First-principles data

According to r2SCAN+U, Ag3Mn2F7 in Amm2 has a density of 5.54 g/cc and a formation energy with respect to competing phases of 61 meV atom⁻¹. According to r2SCAN+rVV10, K2AgVS4 in Fddd has a density of 2.99 g/cc and an E_coh per atom of 3.89 eV/atom. In experiments on SiS2 (Ibam), the density is 2.02 g/cm³ (orthorhombic) and the cohesive energy is 4.21 eV per atom (heats of formation). According to DFT-r2SCAN, orthorhombic SiS2 in Ibam has a density of 1.92 g/cc, a formation energy with respect to competing phases of -440 meV atom⁻¹ and an E_coh per atom of 4.28 eV/atom. At the DFT-r2SCAN level, Fe5Co4Si3 in P-3m1 shows a density of 7.67 g/cc, a formation energy with respect to competing phases of 0 meV atom⁻¹, an E_coh per atom of 5.05 eV/atom and an electronic DOS g(EF) of 0.21 per eV per atom. At the DFT-r2SCAN level, Li5SbS4 in P21/m shows a density of 2.57 g/cc and an E_coh per atom of 3.42 eV/atom. At the DFT-r2SCAN level, Hf4Sb2H in P4mm (NSP calculation) shows a density of 12.02 g/cc, an E_coh per atom of 5.15 eV/atom and an electronic DOS g(EF) of 0.466 per eV per atom. At the DFT-r2SCAN level, Rh4Pt4B in I4/mmm shows a density of 15.91 g/cc, an E_coh per atom of 5.70 eV/atom and an electronic DOS g(EF) of 0.93 per eV per atom. At the DFT-r2SCAN level, V5N4 in I4/m shows a density of 6.06 g/cc, a formation energy with respect to competing phases of 95 meV atom⁻¹, an E_coh per atom of 5.90 eV/atom and an electronic DOS g(EF) of 0.55 per eV per atom.